DFT results

Within PET-OMat-S (machine-learned potential), Na3As-type Li₃P (under biaxial strain of +2% in the (0001) plane, other dimensions fixed) is found to have a minimum optical phonon frequency ω_min at the Γ point (imaginary modes negative) of 114.7 cm^-1.